First-principles data

When HfZr3O8 (space group P1) is calculated with DD-r2SCANH with spin-orbit coupling, the DD-r²SCANH E_g(min. direct) − E_g(fundamental) is 0.05 eV.